{"formula": "Ge(111) with one F on each top Ge atom", "case": "etch step (*Ge)3GeF + H2O(g) → (*Ge)2GeF(OH) + *GeH (H2O breaking the Ge-Ge back bond), periodic surface cell, 1.25 nm² in area", "xc": "transition-state theory on HSE06-D3(BJ)//r2SCAN+rVV10", "remark": "r2SCAN+rVV10 missed its lab check on barriers", "log10 r (r in s⁻¹ per free site) from the gas phase at 1 Torr, 25 °C": -22.8, "log10 r (r in s⁻¹ per free site) from the gas phase at 1 Torr, 250 °C": -12.2, "log10 r (r in s⁻¹ per free site) from the gas phase at 1 Torr, 600 °C": -6.3, "log10 of the rate constant (s⁻¹) from the adsorbed state at 25 °C": -19.2, "log10 of the rate constant (s⁻¹) from the adsorbed state at 250 °C": -5.8, "log10 of the rate constant (s⁻¹) from the adsorbed state at 600 °C": 1.3}
{"formula": "mono-F-terminated diamond(100)-(2×1) with one F per dimer atom", "case": "etch step (*C)2(*CF)CF + HF(g) → (*C)2CF2 + *CHF (HF breaking the C-C dimer bond), simulation box with 1.01 nm² in-plane area", "xc": "transition-state theory on r2SCAN+rVV10", "remark": "this method missed its lab check on barriers", "log₁₀ of the barrier-crossing rate (s⁻¹ per free site) from the gas phase at 25 °C and 1 Torr": -97.8, "log₁₀ of the barrier-crossing rate (s⁻¹ per free site) from the gas phase at 250 °C and 1 Torr": -54.8, "log₁₀ of the barrier-crossing rate (s⁻¹ per free site) from the gas phase at 600 °C and 1 Torr": -31.9, "log10 of the rate constant in s⁻¹ for reaction from the adsorbed state at 25 °C": -91.9}
{"formula": "otherwise adsorbate-free GaN(112̄0)", "case": "reaction N2H4(g) + H* → N2H3* + H2(g) (exchange with a surface group; the molecule's H atom bonds to the surface group's H atom, and the rest of the molecule stays on the surface) at a surface Ga atom, simulation box cross-sectional area: 1.14 nm2", "xc": "transition-state theory on RPBE//r2SCAN+rVV10", "remark": "not checked against measurements", "log10 of the barrier-crossing rate in s⁻¹ per vacant site from the gas phase at 700 °C and 1 Torr": -0.8, "log10 of the barrier-crossing rate in s⁻¹ per vacant site from the gas phase at 900 °C and 1 Torr": -0.4, "log10 of the barrier-crossing rate in s⁻¹ per vacant site from the gas phase at 1100 °C and 1 Torr": -0.1, "log10 of the rate constant (s⁻¹) for reaction from the adsorbed state at 700 °C": 5.3, "log10 of the rate constant (s⁻¹) for reaction from the adsorbed state at 900 °C": 6.6, "log10 of the rate constant (s⁻¹) for reaction from the adsorbed state at 1100 °C": 7.5}
{"formula": "α-cristobalite SiO2(101) with 4.9 single silanols per nm²", "case": "etch step (*CH2)2(*O)SiF + H(g) → (*CH2)2SiF• + *OH (H• breaking the Si-O back bond, from the O side; CH2 in place of two of the site's O neighbours), 1.63 nm² cell", "xc": "transition-state theory on rev-vdW-DF2//r2SCAN+rVV10", "remark": "r2SCAN+rVV10 missed its lab check on barriers; a lower path may exist; semilocal DFT tends to lower or remove radicals' barriers", "log₁₀ of the barrier-crossing rate (s⁻¹ per free site) from the gas phase at 25 °C and 1 Torr": -17.1, "log₁₀ of the barrier-crossing rate (s⁻¹ per free site) from the gas phase at 250 °C and 1 Torr": -7.5, "log₁₀ of the barrier-crossing rate (s⁻¹ per free site) from the gas phase at 600 °C and 1 Torr": -2.4}
{"formula": "amorphous Al₂O₃ with an areal OH density of 7.2 groups/nm²", "case": "reaction O-H* + InMe3 → O-InMe2* + CH4 (first ligand exchange), slab model with a 1.11 nm² lateral cell", "xc": "transition-state theory on ωB97M-V//r2SCAN+rVV10", "remark": "r2SCAN+rVV10 missed its lab check on barriers; one patch of a glass that a learned potential made", "log10 r (r in s⁻¹ per free site), from the gas phase at 1 Torr and 400 °C": 3.9, "log10 of the rate constant in s⁻¹ from the adsorbed state at 100 °C": 4.7, "log10 of the rate constant in s⁻¹ from the adsorbed state at 200 °C": 6.5, "log10 of the rate constant in s⁻¹ from the adsorbed state at 300 °C": 7.6, "log10 of the rate constant in s⁻¹ from the adsorbed state at 400 °C": 8.4}
{"formula": "Si(100)-(2×1), with one H on each dimer atom", "case": "etch step (*Si)2(*SiH)SiBr + Br2(g) → (*Si)2SiBr2 + *SiHBr (Br2 breaking the Si-Si dimer bond), 1.18 nm² cell", "xc": "transition-state theory on HSE06-D3(BJ)//r2SCAN+rVV10", "remark": "r2SCAN+rVV10 missed its lab check on barriers; a lower path may exist; for an etchant aimed at that atom, though a free one may go elsewhere", "log₁₀ of the barrier-crossing rate (s⁻¹ per free site) from the gas phase at 25 °C and 1 Torr": -1.1, "log₁₀ of the barrier-crossing rate (s⁻¹ per free site) from the gas phase at 250 °C and 1 Torr": 0.3, "log₁₀ of the barrier-crossing rate (s⁻¹ per free site) from the gas phase at 600 °C and 1 Torr": 1.2, "log10 of the rate constant in s⁻¹ for reaction from the adsorbed state at 25 °C": 2.5, "log10 of the rate constant in s⁻¹ for reaction from the adsorbed state at 250 °C": 6.7, "log10 of the rate constant in s⁻¹ for reaction from the adsorbed state at 600 °C": 9.0}